{"formula": "gas-phase electron-impact dissociative ionization e + Fe(CO)₃(N₂) → Fe(CO)₂(N₂)⁺ + CO + 2e", "xc": "PBE0-D3(BJ)//ωB97X-D3(BJ)", "remark": "not checked against measurements", "0 K thermochemical limit for the reaction [eV]": 8.12}
{"formula": "Al", "sg": "Fm-3m", "case": "(465) surface, unreconstructed, vicinal to (111)", "xc": "RPBE on rescaled PBEsol geometries", "remark": "not checked against measurements", "E_surf [J/m2]": 0.82, "expt.": "Al (Fm-3m): mean surface energy 1.14 J/m² (in ultra high vacuum or helium)"}
{"formula": "NH₂I → NH₂ + I (gas phase)", "xc": "r2SCAN-D4//ωB97X-D3(BJ)", "remark": "not checked against measurements", "dissociation energy at 0 K [eV]": 1.71}
{"formula": "[Ti(H₃SiO₄)(OH)₅]²⁻ in aqueous solution", "case": "octahedral, singlet, ligand bound by 1 O, protonated at O ×3; ligand, in any protonation state: silicate", "xc": "ωB97M-V/SMD//B3LYP-D4 with no outer waters", "Ti charge in Knizia's intrinsic atomic orbital scheme [e]": 1.48, "total IAO charge on coordinated H₃SiO₄ [e]": -0.80, "average IAO charge per hydroxide ligand [e]": -0.54, "partial charge on the most positive H atom from intrinsic atomic orbital analysis [e]": 0.416}
{"formula": "hydroxylated monoclinic ZrO2(-111), with 4.5 bridging OH per nm², after adsorbing 4.5 HF per nm²", "case": "reaction HF(g) → HF(surface, split or whole), 1.33 nm² cell", "xc": "HSE06//r2SCAN+rVV10", "remark": "not checked against measurements; a rebuilt layer, which a real surface needn't reach", "mean ΔE_rxn from zero up to this coverage [eV]": -1.60, "mean reaction energy between 3.0 nm⁻² and this coverage [eV]": -1.56}
{"formula": "I-adsorbed NiAl(110) (θ = 8.7 I/nm², initially adsorbate-free surface)", "case": "removal of one surface atom as AlI3(g), 0.92 nm² surface cell", "xc": "r2SCAN+rVV10", "remark": "not checked against measurements; a rebuilt layer, which a real surface needn't reach; an upper bound", "lowest removal energy found among the sites, with any ligands supplied by the surface [eV]": 1.08}
{"formula": "CH₃C* → CH₃* + C* on Si-terminated TaSi₂(10-12)", "xc": "r2SCAN+rVV10//rev-vdW-DF2", "remark": "the same calculation in rev-vdW-DF2 missed its lab check; the surface itself rearranges", "forward activation barrier from the adsorbed reactant [eV]": 2.15}
{"formula": "CH₃OH adsorbed on Al-terminated γ-TiAl(110)", "xc": "detailed balance with unit sticking on optB88-vdW//rev-vdW-DF2", "remark": "the same calculation in rev-vdW-DF2 missed its lab check on binding energies", "log₁₀ of the desorption rate coefficient in s⁻¹ at 200 °C": 8.7, "log₁₀ of the desorption rate coefficient in s⁻¹ at 300 °C": 9.9, "log₁₀ of the desorption rate coefficient in s⁻¹ at 400 °C": 10.7}
{"formula": "bare a-InGaZnO₄ surface", "case": "C atom (bonded to 2 C and 2 Co) of intact adsorbed dicobalt hexacarbonyl tert-butylacetylene, at a coverage of 0.86/nm²", "xc": "r2SCAN on r2SCAN+rVV10 geometries", "remark": "one small patch, and a learned potential made the glass", "ground-state Bader charge of C [e]": -0.26, "Bader charge on core-ionised C, counting the hole's positive charge [e]": -1.20, "Bader electron gain ΔN of the adsorbate in response to core ionization (overestimates the transferred charge)": 0.09}
{"formula": "polar Pca2₁ phase of ZrO₂ with 3.12 cat.% Ca and compensating vacancies on 1.56% of O sites", "case": "film constrained in plane to the (111) net of the polar phase, biaxially strained by -2%, own lowest-energy orientation, alloy modeled by one Zr₃₁CaO₆₃ SQS", "xc": "r²SCAN", "remark": "not checked against measurements", "energy relative to the polar orthorhombic Pca2_1 film [meV per formula unit]": 0.0}
{"formula": "gaseous Al(EtCp)", "case": "name: (ethylcyclopentadienyl)aluminium", "xc": "ωB97M-V//ωB97X-D3(BJ)", "ΔE_relax (cation, neutral geometry → cation geometry) [eV]": -0.36}
{"formula": "Ge–Ge bond scission by HF₂⁻ in water for the germanium model cluster GeHF₂–GeH₃", "case": "associative attack at 1 molar etchant, with 3 more water molecules included explicitly", "xc": "ωB97M-V/C-PCM//B3LYP-D4", "remark": "this method missed its lab check; the change with temperature is unreliable; B3LYP-D4 and ωB97M-V disagree, so the saddle may be misplaced; ωB97M-V's barriers for Ge and SiGe are far above those from measured etch rates", "log10 of the pseudo-first-order Eyring rate constant per bond in s⁻¹ at 80 °C and 1 mol/L etchant": -7.7}
{"formula": "gaseous TiO", "case": "name: titanium monoxide", "xc": "ωB97M-V without VV10//ωB97X-D3(BJ)", "μ_tot [D]": 3.54}
{"formula": "interstitial H₂ in an amorphous In–Ga–Zn oxide with atomic ratio In:Ga:Zn = 3:1:1", "case": "mean over near-void sites", "xc": "r2SCAN + transition-state theory", "remark": "a learned potential made the glass; not checked against measurements", "log10(Γ/s⁻¹) of the minimum-barrier H₂ → H(metal) + hydroxyl transition, q = 0, T = 100 °C": 6.1, "log10(Γ/s⁻¹) of the minimum-barrier H₂ → H(metal) + hydroxyl transition, q = 0, T = 250 °C": 7.8, "log10(Γ/s⁻¹) of the minimum-barrier H₂ → H(metal) + hydroxyl transition, q = 0, T = 400 °C": 8.8}
{"formula": "cubic zirconium mononitride", "sg": "Fm-3m, cubic", "case": "fully relaxed (111)[11-2] shear deformation", "xc": "r²SCAN", "strain along the plane normal under 1.4% shear [%]": 0.0, "strain along the plane normal under 3.5% shear [%]": 0.1, "strain along the plane normal under 7% shear [%]": 0.4, "strain along the plane normal under 10.5% shear [%]": 1.0, "strain along the plane normal under 14% shear [%]": 1.9, "strain along the plane normal under 17.5% shear [%]": 2.9}
{"formula": "bare α-MoO3(010)", "case": "ligand transfer O* + Hacnac → O-H* + acnac* (acnac = 4-iminopent-2-en-2-olate), which hands acnac to a top Mo atom (originally bonded to 6 O), 1.29 nm² cell", "xc": "r2SCAN+rVV10", "remark": "its electronic state is in doubt; the slab may be too thin", "ZPVE correction to the adsorption energy before reaction [eV]": 0}
{"formula": "reaction TaCp(NH)(CO)* → TaCpN(CO)* + H* on N-terminated ε-TaN(10-11)", "xc": "RPBE//rev-vdW-DF2", "forward activation barrier from the adsorbed reactant [eV]": 1.20}
{"formula": "a-HfO₂ with an OH site density of 6.7 sites/nm²", "case": "reaction O-H* + Hf(NMe2)4 → O-Hf(NMe2)3* + HNMe2 (Hf(NMe2)4 = tetrakis(dimethylamido)hafnium) at a full inhibitor layer of 3-hexyne (bound by hexyne + H* → C6H11*; 2.5 per nm²), 1.19 nm² supercell", "xc": "ωB97M-V//r2SCAN+rVV10", "remark": "not checked against measurements; a surface atom is drawn up, over an unknown barrier; an unconfirmed saddle; one patch of a glass that a learned potential made; the top may be a constrained point on the way into the layer", "ETS relative to the separated reactants [eV]": 0.71, "activation energy Ea referenced to the adsorbed state [eV]": 1.57, "transition-state destabilization by the inhibitor (positive if raised), inhibited minus uninhibited surface at their respective best sites [eV]": 2.84}
{"formula": "AbA BcB CbC BcB polytype of 4-layer WS₂", "case": "registry given bottom first, anions in caps", "xc": "LDA", "remark": "not checked against measurements", "V_2 − V_1 (mean electrostatic potential at each layer's atoms, layers numbered from the bottom) [mV]": -66.5, "V_3 − V_2 (mean electrostatic potential at each layer's atoms, layers numbered from the bottom) [mV]": -1.1, "V_4 − V_3 (mean electrostatic potential at each layer's atoms, layers numbered from the bottom) [mV]": -11.9}
{"formula": "electron-impact ion-pair formation from gas-phase GeO(OH)₂ yielding GeO(OH)⁺ and OH⁻", "xc": "ωB97M-V//ωB97X-D3(BJ)", "remark": "not checked against measurements", "0 K thermochemical limit for the reaction [eV]": 11.51}
{"formula": "gas-phase dissociative ionization e⁻ + In(OMe)2 → In(OMe)⁺ + OCH3 + 2 e⁻", "xc": "PBE0-D3(BJ)//ωB97X-D3(BJ)", "remark": "not checked against measurements", "0 K thermochemical limit for the reaction [eV]": 9.21}
{"formula": "amorphous phase of In-Ga-Zn-O with 1:3:2 cation stoichiometry", "case": "O atom (bonded to 2 Ga and 1 Zn; 3.04 Å from the defect) at interstitial H (charge -1; as a hydroxyl; nearest metals Ga at 2.4 Å, Zn at 2.6 Å, In at 2.9 Å, Zn at 3.0 Å and Zn at 3.0 Å)", "xc": "HSE06 on r2SCAN geometries", "remark": "such values missed their lab check; a learned potential made the glass; metals trap two of the electrons, and in HSE06 such forms are almost never as stable as charge +1; includes a lasting rearrangement of the glass", "electric quadrupole coupling constant C_Q of the O-17 nucleus [MHz]": 4.37}
{"formula": "RuO₄ on Ru(0001) precovered with 0.25 ML O in hcp sites, (2×2) cell", "case": "molecular adsorption, coverage 0.99 nm⁻²", "xc": "r2SCAN+rVV10", "remark": "partly dissociated, with a bond stretched by over 18%; at best metastable, as a reacted form is lower in r2SCAN+rVV10", "net atoms-in-molecules (Bader) charge on the adsorbate [e]": -1.76, "adsorbate-induced work function change [eV]": 0.36}
{"formula": "amorphous phase of In-Ga-Zn-O with 2:1:1 cation stoichiometry", "case": "O atom (bonded to 3 In and 1 Zn; 3.12 Å from the defect) at an O vacancy holding one H (charge -1; as H on metal; the missing O was bonded to 3 In and 1 Zn; nearest metals Zn at 1.9 Å, In at 2.2 Å, In at 2.2 Å, In at 2.8 Å and Zn at 3.5 Å)", "xc": "LAK on r2SCAN geometries", "remark": "such values missed their lab check; a learned potential made the glass; it may ionize in a larger cell; metals trap two of the electrons, and in HSE06 such forms are almost never as stable as charge +1", "electric quadrupole coupling constant C_Q of the O-17 nucleus [MHz]": 1.84}